Formula; Space group; Theory; Long-wavelength refractive index; ε∞; Index of refraction n for 589 nm light; Δn(λ → ∞); Optical birefringence at 589 nm; Abbe number (νd)
Cs2In2(Te4O10)(TeO3)2; P-1; r2SCAN shifted to the HSE06 gap; 1.90; 3.63; 1.95; 0.135; 0.149; 27